Computed values

formula & symmetry & system & functional & remark & result \\
\hline
TS for the gas-phase reaction of HN(CH$_{3}$)$_{2}$ with cyclo[OSiH$_{2}$OSiH$_{2}$OSiH$_{2}$OSiH$_{2}$] to give CH$_{3}$N(CH$_{3}$)SiH$_{2}$OSiH$_{2}$OSiH$_{2}$OSiH$_{2}$OH & - & singlet path; second reactant: a molecular model of a siloxane ring of four Si; surface modeled: silica & ωB97X-D3(BJ) & - & Si-N distance (forming bond) 1.85 Å; Si-N Mayer bond order (forming bond) 0.81 \\
Si(100)-(2×1), with one H on each dimer atom & - & reaction Si-H* + ZrCl4 → Si-ZrCl3* + HCl (ligand exchange on a hydrogen-ended surface), 1.18 nm² cell & transition-state theory on HSE06-D3(BJ)//r²SCAN+rVV10 & not checked against measurements; the products lie above the transition state & log10 of the rate of crossing the barrier in s⁻¹ (from the gas at 1 Torr, per free site, 100 °C) -10.2; log10 of the rate of crossing the barrier in s⁻¹ (from the gas at 1 Torr, per free site, 200 °C) -7.6; log10 of the rate of crossing the barrier in s⁻¹ (from the gas at 1 Torr, per free site, 300 °C) -5.9; log10 of the rate of crossing the barrier in s⁻¹ (from the gas at 1 Torr, per free site, 400 °C) -4.7; log10 of the rate constant of crossing the barrier in s⁻¹ (from the adsorbed state, 100 °C) -7.6; log10 of the rate constant of crossing the barrier in s⁻¹ (from the adsorbed state, 200 °C) -3.2 \\
adsorbed CF on bare W(110) & - & molecularly adsorbed at 0.88 per nm² & vdW-DF2 & the same calculation in r2SCAN+rVV10 missed its lab check & adsorption energy (negative if bound) -4.77 eV \\
rhombohedral LaNi$_{2}$Si & R-3m & - & RPBE & not checked against measurements & product ρλ of resistivity and mean free path (constant mean free path, along a) 9.12 ×10⁻¹⁶ Ω m²; product ρλ of resistivity and mean free path (constant mean free path, along c) 25.3 ×10⁻¹⁶ Ω m²; product ρλ of resistivity and mean free path (constant mean free path, averaged over directions) 11.6 ×10⁻¹⁶ Ω m² \\
bare amorphous InGaZnO4 & - & C atom (bonded to 3 H and C; one of 2 alike) of intact adsorbed iPrOH, coverage 0.86 per nm² & HSE06 ΔSCF on r²SCAN+rVV10 geometries & its lab check passed, but had no case like this; one small patch, and a learned potential made the glass & core-level C 1s binding energy (from the vacuum level of the adsorbate-free surface, calibrated to one measured line) 290.70 eV \\
gaseous tetraethylgermane (GeEt4) & - & C atom (bonded to 3 H and C; one of 4 alike), isolated molecule & r²SCAN on r²SCAN+rVV10 geometries & - & Bader charge of C (ground state) 0.00 e; Bader charge of C (with the core hole, counting its charge) -1.10 e \\
silicon-rich hydrogenated amorphous silicon nitride (SiN:H) with 13% H (modelled as Si52N56H16) & - & reaction Si-N + H2 → Si-H + H-N of one molecule with one Si-N bond, at one 1.79 Å bond picked for a low transition state, with the attacked Si bonded to 2 N and 2 Si, and the leaving N to 3 Si at angles of 112° and 115° to the bond & r²SCAN+rVV10 & the glass is a bond-switching model; the attacked bond doesn't fully break & zero-point correction to the transition-state energy (relative to the free gas and the empty glass) 0.09 eV; zero-point correction to the reaction energy (from the free gas and the empty glass) 0.26 eV \\
bare RuAl(110) & - & surface Ru atom (bonded to H, 6 Al and 4 Ru, and to S of the adsorbate; 0.2 Å above the adsorbate-free surface's top heavy atom) beside reacted BuSH (split into C4H9S (on Ru) and H (on Ru)), coverage 1.00 per nm² & r²SCAN ΔSCF on r²SCAN+rVV10 geometries & its lab check passed, but had no case like this; its calibration, in a metal, may not carry over; other products may be lower & core-level Ru 3d5/2 binding energy (from the Fermi level, calibrated to one measured line) 279.10 eV \\
the aqueous cleavage of the Si-O bond of Si(OSiH3)2(CH3)-OSiH3 (a cluster model of a low-k organosilicate) by HCl & - & 3 further explicit waters, etchant at 1 mol/L, its parts already together, an alternative to the lowest path found, associative path & r²SCAN-D4/SMD//B3LYP-D4 & this method missed its lab check & Gibbs energy barrier at 25 °C (largest rise from the reactants or any minimum reached first) 101.5 kJ/mol \\
amorphous Si$_{3}$N$_{4}$ surface with 4.3 NH$_{2}$ nm⁻² and 4.3 NH nm⁻² & - & HfI4 adsorbed on a full inhibitor layer of acetic acid (bound by AcOH + NH2* → C2H3O2* + NH3; 4.3 per nm²), 1.16 nm² periodic slab model & HSE06-D3(BJ)//r²SCAN+rVV10 & not checked against measurements; one patch of a glass that a learned potential made; the slab has a lower form & molecular adsorption energy (negative if bound) -1.61 eV \\
HfCl$_{3}$⁺ + OAc⁻ channel in the electron-impact ion-pair dissociation of gas-phase HfCl$_{3}$(OAc) & - & - & r²SCAN-D4//ωB97X-D3(BJ) & not checked against measurements & thermochemical threshold energy at 0 K 10.26 eV \\
dissociation of adsorbed N$_{2}$ to 2 adsorbed N atoms on the Si termination of PtSi(011) (cell with b < a < c) & - & - & harmonic transition-state theory on RPBE//rev-vdW-DF2 & a structure isn't fully relaxed; the surface itself rearranges; a much lower path may exist & log10 of the forward rate constant in s⁻¹ (200 °C) -28.6; log10 of the forward rate constant in s⁻¹ (300 °C) -22.0; log10 of the forward rate constant in s⁻¹ (400 °C) -17.3; log10 of the reaction probability per collision from the gas (300 °C) -35.6 \\
gas-phase reaction Ge(NMe2)4 + H2S → Ge(NMe2)3(SH) + HNMe2 & - & - & PBE0-D3(BJ) & not checked against measurements & reaction enthalpy at 298 K -40.3 kJ/mol; reaction entropy at 298 K and 1 bar 46 J/(mol K) \\
one chlorine atom replacing titanium at a lattice site 4.2 Å below the terminating aluminum layer of the gamma-phase TiAl (110) surface & - & (hkl) based on the 4-atom cell & rev-vdW-DF2 & - & height of Cl above the clean surface's top atoms -4.18 Å; displacement of Cl from the lattice site 0.02 Å; distance from Cl to the nearest Ti 2.52 Å; distance from Cl to the nearest Al 2.93 Å; Bader charge of Cl -0.97 e; largest displacement of a host atom 0.32 Å \\
single gas-phase pair of neutral Ar and Ga atoms & - & energy: CM frame, scattering: classical, potential: repulsive part, state: lowest found & scalar-relativistic PBE0 & not checked against measurements & momentum-transfer cross section (at 100 eV) 3.59 Å²; momentum-transfer cross section (at 300 eV) 2.03 Å²; momentum-transfer cross section (at 1000 eV) 1.03 Å²; momentum-transfer cross section (at 3000 eV) 0.500 Å² \\
an O vacancy near the interface of amorphous HfO2 on amorphous In3GaZn2O8 & - & 1.2 Å into the amorphous In3GaZn2O8 from interface 1, total charge 0, reaction: the O vacancy + H2 → 2 H on its cations & HSE06 & one path at one site in one model; not checked against measurements & forward barrier 1.08 eV; reverse barrier 1.53 eV; reaction energy (final less initial state) -0.45 eV \\
O at the Σ11 (332)[1-10] symmetric tilt grain boundary in fcc Cu & - & one solute atom per 1.20 nm² & r²SCAN & only its sign was checked against measurements & Rice-Wang change in the work of separation per solute atom (negative if embrittling) (solute at its most stable site on either fracture surface) -1.17 eV; change in the work of separation per area (solute at its most stable site on either fracture surface) -0.16 J/m² \\
amorphous 1:2:1 indium-gallium-zinc oxide & - & Ga atom (neighbours O at 1.84, 1.87, 2.02 and 2.08 Å; H at 1.60 Å; nearest metal Ga at 3.08 Å; 1.6 Å from the defect) at interstitial H (charge -1; as H on metal; nearest metals Ga at 1.6 Å, Ga at 2.4 Å, Ga at 2.7 Å, Ga at 2.8 Å and Zn at 3.4 Å) & r²SCAN & not checked against measurements; a learned potential made the glass; usually not the lowest form at this charge; without the cell's charged background, about 0.2 eV higher per unit of positive charge; with the core hole its sign may differ & initial-state Ga 1s binding-energy shift (relative to its element's mean in the defect-free film) -0.33 eV; initial-state Ga 1s binding-energy shift (relative to the same atom without the defect) -0.65 eV \\
reaction chain-C6* → CCCCC* + C* on Si-terminated tetragonal WSi2(112) & - & chain-C6: a chain of bare carbon atoms & RPBE//rev-vdW-DF2 & the surface itself rearranges; only an estimate, as no saddle converged & activation barrier from the adsorbed reactant 1.87 eV \\
HCl adsorbed on Si-terminated NiSi2(111) & - & - & rev-vdW-DF2 & this method missed its lab check on binding energies & harmonic free energy of adsorption at 10 Pa (200 °C) 0.74 eV; harmonic free energy of adsorption at 10 Pa (300 °C) 0.92 eV; harmonic free energy of adsorption at 10 Pa (400 °C) 1.11 eV \\
alpha-quartz silicon(IV) oxide & - & boron–vacancy defect pair (B$_{Si}$–V$_{O}$), energetically preferred configuration in each charge state & HSE06 & the supercell may bias an open shell's anisotropy; not checked against measurements & slope of the formation energy with tensile biaxial strain in the (001) plane (charge 0) 38 meV/%; slope of the formation energy with tensile strain under uniaxial stress along [100] (charge 0, minimum over orientations) 5 meV/%; slope of the formation energy with tensile strain under uniaxial stress along [100] (charge 0, maximum over orientations) 38 meV/% \\
oxygen vacancy in amorphous Ga–Zn–O (Ga:Zn = 5:1) & - & averaged over sites & r²SCAN & a learned potential made the glass; not checked against measurements; only 4 of 32 sites gave a value; in r2SCAN it would probably ionise first at some sites & lowest single-hop barrier (charge 0, the O about it rearrange, while its electrons stay on the same two metals) 1.21 eV \\
amorphous HfO$_{2}$ with 6.7 OH per 100 Å² of surface & - & H2O adsorbed on a full inhibitor layer of butanethiol (bound by BuSH + OH* → C4H9S* + H2O; 3.3 per nm²), 1.19 nm² periodic slab model & rev-vdW-DF2//r²SCAN+rVV10 & r2SCAN+rVV10 missed its lab check on layers' densities and losses; one patch of a glass that a learned potential made & molecular adsorption energy (negative if bound) -0.54 eV \\
single gas-phase pair of neutral N and I atoms & - & for the lowest-energy unrestricted determinant found & scalar-relativistic r²SCAN & - & net number of unpaired spins (1.1 Å apart) 2; net number of unpaired spins (1.2 Å apart) 2; net number of unpaired spins (1.3 Å apart) 2; net number of unpaired spins (1.4 Å apart) 2; net number of unpaired spins (1.5 Å apart) 2; net number of unpaired spins (1.6 Å apart) 2 \\
short-circuited SrIrO$_{3}$(001)/wurtzite Al$_{0.67}$Sc$_{0.33}$N(0001)/SrIrO$_{3}$(001) capacitor with SrO-terminated electrodes & - & 8 cation planes thick, ordered alloy with zigzag chains of the rarer cation, cubic perovskite SrIrO3 strained to fit the film, single domain, polarity named as it started, planes counted from the interface that the polarization points away from & r²SCAN+rVV10 & not checked against measurements; the electrode is strained by up to 5.1%; the film didn't stay uniform, so its phase and any polarization are only the starting ones; an electrode reconstructed; an interface reacted & density of states at the Fermi level in cation plane 7 0.00066 per eV per cation; density of states at the Fermi level in cation plane 8 0.0031 per eV per cation \\
SiHCl$_{2}$ adsorbed on the mixed cobalt/silicon-terminated (100) face of CoSi already carrying 20.5 cobalt adatoms per square nanometer & - & periodic surface cell of 1.17 square nanometres & rev-vdW-DF2 & this method missed its lab check on clean surfaces; an adsorbed state may be short-lived & formation energy (against HCl(g), SiH4(g) and H2(g)) -3.82 eV; change in adsorption energy from the clean surface (positive if weaker) -0.71 eV \\
cubic boron monoarsenide & F-43m & copper in an interstitial position (Cu$_{i}$) & r²SCAN & - & Bader charge of the Cu atom (defect charge +1) 0.41 e \\
the coincidence interface of Si-terminated CoSi2(111) with Si-terminated 3C-SiC(111) & - & matched at 9:13 surface cells, rotated by 13.9°, SiC strained by 1.5% and 1.5% & GGA-PBEsol & not checked against measurements; an idealized interface & work of cleaving inside the CoSi2, leaving its interfacial layer attached 3.23 J/m² \\
otherwise clean AlN(10-10) surface & - & reaction NH2* → NH* + H* (decomposition of an adsorbed fragment; the group's H moves to a surface N atom that is three or more bonds from its site, and its N atom bonds to a surface Al atom that is two bonds from its site) at two bonded surface atoms (Al-NH2 and N-H), 1.23 nm² simulation cell & transition-state theory on RPBE//r²SCAN+rVV10 & r2SCAN+rVV10 missed its lab check on barriers & log10 of the rate constant of crossing the barrier in s⁻¹ (from an intermediate, 1100 °C) 8.2; log10 of the rate constant of crossing the barrier in s⁻¹ (from an intermediate, 1350 °C) 9.0; log10 of the rate constant of crossing the barrier in s⁻¹ (from an intermediate, 1600 °C) 9.5 \\
La,Gd-codoped polar orthorhombic (Pca2_1) ZrO$_{2}$ with La on 3.12% and Gd on 3.12% of the cation sites and compensating vacancies on 1.56% of the O sites & - & no applied stress, one quasirandom Zr$_{30}$LaGdO$_{63}$ supercell, single-domain homogeneous reversal, Pbcm-mediated, O crossing from one side of the cation planes to the other & GGA-PBEsol & the same calculation in r2SCAN+rVV10 missed its lab check; real films switch at far lower fields & intrinsic coercive field from the path's steepest slope (forward) 14.7 MV/cm; intrinsic coercive field from the path's steepest slope (backward) 14.9 MV/cm \\
hexagonal NbAu$_{2}$ & P6/mmm & geometry optimized at the r²SCAN level & GGA-PBEsol & the lattice has imaginary phonons at 295 K in one or more functionals & mean Fermi velocity 7.28 ×10⁵ m/s \\
wurtzite indium mononitride & - & molybdenum in an interstitial position (Mo$_{i}$) & r²SCAN with HSE06 band edges & a lower state may be missing; a further charge may be stable; this method missed its lab check & lowest stable charge 4 e \\